compound, space group, system, theory, result
2H-MoS₂, P6₃/mmc, point defect Mnᵢ, r²SCAN+rVV10, Bader charge of the Mn atom in charge state +2 1.33 e; Bader charge of the Mn atom in charge state +1 1.22 e; Bader charge of the Mn atom in charge state -2 0.82 e
MnCl2(10-14), -, "top Mn atom (originally bonded to 5 Cl) carrying 1 CH3 (the surface has 1 Cl fewer), 1.58 nm² cell", r²SCAN+rVV10, Bader partial charge on the manganese atom 1.38 e; total Bader charge of the ligands -0.58 e; outward relaxation of the Mn atom -0.02 Å; d_min(Mn–surface) 2.44 Å; remaining back-bond count of the Mn atom to the surface 3
2H-WS₂, P6₃/mmc, point defect Mnᵢ, r²SCAN+rVV10, Bader charge of the Mn atom in charge state +2 1.33 e; Bader charge of the Mn atom in charge state +1 1.17 e; Bader charge of the Mn atom in charge state 0 0.88 e